DFT results

According to PBEsol ΔSCF on r²SCAN+rVV10 geometries, a surface Co atom (bonded to 9 Co, and to 2 C of the adsorbate; 0.2 Å above the adsorbate-free surface's top heavy atom; one of 2 alike) beside intact adsorbed benzotriazole on clean Co(0001) (coverage 1.19 per nm²) (remark: its lab check passed, but had no case like this; its calibration, in a metal, may not carry over; about the mean of a spin-split line) has a binding energy of the Co 2p3/2 photoemission line (zero at the Fermi level, calibrated using one measured line) of 778.20 eV.